| Compound | System | Method | Remark | Result |
|---|---|---|---|---|
| methylated amorphous SiO2 (a model of SiOCH), with 2.8 Si-CH3 and 1.4 OH per nm² | reaction OH* + AcOH → OAc* + H2O (AcOH = acetic acid), 1.45 nm² cell, gas at 10 Pa | transition-state theory on optB88-vdW//r2SCAN+rVV10 | not checked against measurements; a lower, reacted state exists; one patch of a glass that a learned potential made; the slab may have a lower form | Arrhenius activation energy for desorption of the gaseous product at 250 °C 0.28 eV; log10 of the desorption rate constant of the gaseous product in s⁻¹ at 250 °C 12.4 |
| amorphous Si3N4 surface with 4.3 NH2 nm⁻² and 4.3 NH nm⁻² | reaction Ru(tmm)(CO)3 → Ru(tmm)(CO)2* + CO (Ru(tmm)(CO)3 = tricarbonyl(trimethylenemethane)ruthenium), at a gas pressure of 10 Pa, in a 1.16 nm² simulation cell | transition-state theory on ωB97M-V//r2SCAN+rVV10 | not checked against measurements; its edge-sharing tetrahedra may be unusually reactive; one patch of a glass that a learned potential made; the slab has a lower form | Arrhenius activation energy for desorption of the gaseous product at 250 °C 0.13 eV; log10 of the desorption rate constant of the gaseous product in s⁻¹ at 250 °C 13.0 |
| amorphous HfO2 surface with an OH density of 6.7 nm⁻² | reaction OH* + nPrCOOH → C4H7O2* + H2O (nPrCOOH = butanoic acid), at a gas pressure of 10 Pa, in a 1.19 nm² simulation cell | transition-state theory on ωB97M-V//r2SCAN+rVV10 | not checked against measurements; an upper limit; one patch of a glass that a learned potential made; other bonds change too; with estimated vibrations | Arrhenius activation energy for desorption of the gaseous product at 250 °C 0.98 eV; log10 of the desorption rate constant of the gaseous product in s⁻¹ at 250 °C 6.9 |
| amorphous Al2O3 with 7.2 OH per nm² | reaction [C6H5S]* + MoO2Cl2 → Cl* + [C6H5S]MoO2Cl at a full inhibitor layer of benzenethiol (bound by PhSH + OH* → C6H5S* + H2O; 2.7 per nm²), 1.11 nm² cell, gas at 10 Pa | transition-state theory on optB88-vdW//r2SCAN+rVV10 | not checked against measurements; one patch of a glass that a learned potential made; the slab has a lower form; with estimated vibrations | Arrhenius activation energy for desorption of the gaseous product at 400 °C 1.20 eV; log10 of the desorption rate constant of the gaseous product in s⁻¹ at 400 °C 9.3 |